{"compound": "monoclinic Ti4Ta2O13", "space_group": "C2/c", "method": "r2SCANh", "volume per atom [Å3/atom]": 10.0}
{"compound": "trigonal La4O5Te", "space_group": "P-3m1", "method": "r2SCAN", "volume per atom [Å3/atom]": 19.3}